an O vacancy in a stack of monoclinic HfO2(010) between TiN(001) electrodes with 7.5 more O per nm², 7.4 Å from the electrode's outer plane at interface 1, in the monoclinic HfO2, at a site bonded to 3 Hf, 9.4×10¹³ per cm² / LAK (remark: one site in one model; a lone defect's would differ; not checked against measurements) / formation energy at the electrode's Fermi level (against O2 molecules): 6.09 eV / scavenging energy to move this site's O into the electrode (negative if favourable) (on an inner site of the electrode's N, which is pushed towards the interface or into it): 5.52 eV / scavenging energy to move this site's O into the electrode (negative if favourable) (in a vacancy of N that the electrode already has): 0.91 eV / energy to move this site's O to the nearer interface (negative if favourable): 3.84 eV
Cl_O in the TiN(001)/m-ZrO₂(010)/TiN(001) stack with 5.5 excess O per nm², within the monoclinic ZrO₂ layer, d = 10.4 Å from the electrode's outermost plane, interface 1, 3 Zr neighbours, 9.2×10¹³ cm^-2 / r2SCAN meta-GGA (remark: one site in one model; not checked against measurements) / formation energy at the electrode's Fermi level (against Cl2 molecules and O2 molecules): 4.38 eV
Cl_O in orthorhombic Hf₀.₅Zr₀.₅O₂ between TiN(111) electrodes with 5.6 extra O per nm², 1.5 Å from the outermost atomic plane of the electrode at interface 1, coordinated by 2 Hf and 3 Ti, 6.3×10¹³ cm⁻² / HSE06 hybrid DFT (remark: one site in one model; run without spin; not checked against measurements) / formation energy at the electrode's Fermi level (against Cl2 molecules and O2 molecules): 5.29 eV
H_i in an m-HfO₂(001) stack with Ti₃AlC(001) electrodes on both sides, 1.8 Å from the outermost atomic plane of the electrode at interface 1, 7.5×10¹³ cm⁻² / GGA-PBEsol (remark: one site in one model; not checked against measurements) / formation energy at the electrode's Fermi level (against H2 molecules): -0.70 eV